the NbMn2 Laves phase (10-10) surface (12.4 Å slab) was studied in r²SCAN, where its work function Φ equals 4.2 eV.
the CrPd2Au6 (010) surface [C2/m] (7.9 Å slab) was studied in HSE06 (remark: not the ground state), where its work function Φ equals 4.9 eV.
A (101) film of YAuBi2 (~8 Å slab cut parallel to the {112} planes of the tetragonal parent structure) was studied in HSE06, where its work function Φ equals 4.2 eV.
Within PBEsol, the Ti3GaN (101) surface [P4/mbm] (13.5 Å slab) is found to have a work function Φ of 3.4 eV.
Within optB86b-vdW, the (110) surface of Y3Ru2Zn [P4/mmm] (9.6 Å film) is found to have a work function Φ of 3.8 eV.
Within HSE12s, the TaCo3 (100) surface [I4/mmm] (7.2 Å slab) (remark: doubtful) is found to have a work function Φ of 4.2 eV.
The (100) surface of Ni4ZnAl [C2/m] (3.8 Å film) was studied in HSE06, where its work function Φ equals 4.1 eV.
Within r²SCAN, the Ti6RuCu5 (010) surface [Cmm2] (19.6 Å slab) is found to have a work function Φ of 4.2 eV.
A sheet of Hf3Ti2S4Se6 was studied in PBEsol, where its work function Φ equals 5.4 eV.
The (100) surface of CaPtGeSi2 [I4mm] (8.5 Å film) was studied in r2SCAN+SOC, where its work function Φ equals 4.3 eV.
Within PBEsol, the Mo3InS3 (0001) surface [P6_3/m] (11.1 Å slab) (remark: doubtful: the cells may differ in a second way, such as a distortion that only some of them made, so their differences needn't come from the stated change) is found to have a work function Φ of 4.4 eV.
Within PBEsol, the ZrTaC (110) surface [C2/m] (6.1 Å slab) is found to have a work function Φ of 3.0 eV.